Calculated properties

We ran DFT (PBEsol) on CuCo$_3$Al$_2$ (P4/mmm) (in the unit cell of TiCo$_3$Al$_2$) and found that its electronic DOS in a window of about ±0.2 eV centered on the Fermi energy is 0.966 states/eV per atom, its degree of spin polarisation around E$_F$ is -63.08 %, its maximum atom-resolved spin moment is 0.643 μB, its E$_{MCA}$ (positive: easy axis, negative: easy plane) is -0.023 meV atom⁻¹, its K$_{MCA}$ (> 0 for an easy axis) is -0.310 MJ/m³ and its local orbital moment on the most magnetic species is 0.025 μB.